Cd2SSe (P-4m2); PBEsol; second-order elastic constant C33: 69.75 GPa; second-order elastic constant C44: 23.97 GPa; νH: 0.369; longitudinal wave speed cL in a polycrystal: 3.871 km s⁻¹; isotropic aggregate VS: 1.766 km s⁻¹; Debye temperature derived from elastic moduli: 199.4 K
NbW3Se8 (P-6m2); rVV10; second-order elastic constant C33: 57.58 GPa; second-order elastic constant C44: 12.52 GPa; νH: 0.251
NbW3S4Se4 (P3m1); GFN1-xTB (tight binding); second-order elastic constant C33: 88.77 GPa; second-order elastic constant C44: 7.99 GPa
SrBa2F6 (P-3m1); r²SCAN; second-order elastic constant C33: 103.3 GPa; second-order elastic constant C44: 28.56 GPa; νH: 0.314; longitudinal wave speed cL in a polycrystal: 4.615 km s⁻¹; isotropic aggregate VS: 2.401 km s⁻¹; Debye temperature derived from elastic moduli: 301.9 K
Sr2AlNbO6 (P4/mmm); PBE; second-order elastic constant C33: 258.4 GPa; second-order elastic constant C44: 106.1 GPa
AlNO4 (I-4); LDA; second-order elastic constant C33: 69.71 GPa; second-order elastic constant C44: 33.99 GPa
HfSiC2 (P3m1); r²SCAN; second-order elastic constant C33: 359.8 GPa; second-order elastic constant C44: 21.44 GPa; νH: 0.352
BaTaS3 (P6_3/mmc); PBEsol; second-order elastic constant C33: 169.6 GPa; second-order elastic constant C44: 2.44 GPa; νH: 0.381
Ga4TeSeS2 (P3m1); LDA; second-order elastic constant C33: 33.13 GPa; second-order elastic constant C44: 9.29 GPa
Al3GaH12 (R-3m); LDA; second-order elastic constant C33: 88.19 GPa; second-order elastic constant C44: 29.74 GPa; νH: 0.143; longitudinal wave speed cL in a polycrystal: 7.215 km s⁻¹; isotropic aggregate VS: 4.655 km s⁻¹; Debye temperature derived from elastic moduli: 679.3 K
CaBe2As2 (P-3m1); LDA; second-order elastic constant C33: 155.7 GPa; second-order elastic constant C44: 38.84 GPa; νH: 0.235; longitudinal wave speed cL in a polycrystal: 6.019 km s⁻¹; isotropic aggregate VS: 3.544 km s⁻¹; Debye temperature derived from elastic moduli: 456.6 K
Zn3S2Te (I-4m2); WC; second-order elastic constant C33: 83.92 GPa; second-order elastic constant C44: 32.70 GPa; νH: 0.330; longitudinal wave speed cL in a polycrystal: 4.541 km s⁻¹; isotropic aggregate VS: 2.288 km s⁻¹; Debye temperature derived from elastic moduli: 270.9 K